Simulation summary

CuScS2 in P3m1 was studied in r²SCAN+rVV10, where its elastic shear modulus equals 41 GPa and its Young's modulus E equals 107 GPa. V2ScO6 in Cm, No. 8 was studied in r²SCAN+U, where its elastic shear modulus equals 33 GPa and its Young's modulus E equals 80 GPa. Within r2SCAN, Fe3MnTa2 in P63/mmc, No. 194 is found to have an elastic shear modulus of 103 GPa and a Young's modulus E of 260 GPa. Within r2SCAN, Fe3CrAs4 in Pm, No. 6 is found to have an elastic shear modulus of 65 GPa and a Young's modulus E of 151 GPa. Mg3Zn in P63/mmc was studied in r2SCAN, where its elastic shear modulus equals 24.4 GPa and its Young's modulus E equals 62.4 GPa. CuPd3Mg4 in R-3m, No. 166 was studied in r2SCAN, where its elastic shear modulus equals 30 GPa and its Young's modulus E equals 81.1 GPa. Within r2SCAN, ScGeSe3 in R-3, No. 148 is found to have an elastic shear modulus of 15 GPa and a Young's modulus E of 37 GPa. Within r2SCAN, Sc3Fe2Si3 in Cmcm is found to have an elastic shear modulus of 85 GPa and a Young's modulus E of 203 GPa.